First-principles data

Within PBEsol on r²SCAN geometries, dissolved Os in HfN (Fm-3m) (rich limits set by the pure elements or spontaneous vacancies, ignoring other compounds) (remark: the same calculation in r2SCAN missed its lab check) is found to have an activation energy for Hf-vacancy-mediated diffusion at equilibrium under Hf-rich conditions, referenced to the most stable site of 4.91 eV, a Hf-rich equilibrium activation enthalpy of diffusion via V_N, with its most stable site as the zero of energy of 3.16 eV, a N-rich equilibrium activation enthalpy of diffusion via V_Hf, with its most stable site as the zero of energy of 2.65 eV and an activation energy for N-vacancy-mediated diffusion at equilibrium under N-rich conditions, referenced to the most stable site of 8.50 eV.